Computed values

Sr$_2$Cu$_2$CdO$_2$Se$_2$ [I4/mmm]; r2SCAN+rVV10; V/N: 17.9 A^3/atom